Calculated properties

crystal; case; functional; remark; initial-state O 1s binding energy relative to the average for oxygen in the defect-free film [eV]; initial-state O 1s core-level binding energy shift relative to the same atom in the defect-free structure [eV]
melt-quenched amorphous InGaZnO4 (quench rate 3 K/ps); "O atom (bonded to 3 In and 1 Ga; to 2 In and 1 Ga without the defect; 2.46 Å from the defect) at an O vacancy holding one H (charge -1; as H on metal; the missing O was bonded to 2 In and 1 Ga; nearest metals Ga at 1.5 Å, In at 1.8 Å, In at 2.3 Å, Zn at 3.1 Å and Zn at 3.2 Å)"; r2SCAN; "not checked against measurements; a learned potential made the glass; it may ionize in a larger cell; metals trap two of the electrons, and in HSE06 such forms are almost never as stable as charge +1; without the cell's charged background, about 0.2 eV higher per unit of positive charge; with the core hole its sign may differ"; 0.06; 0.16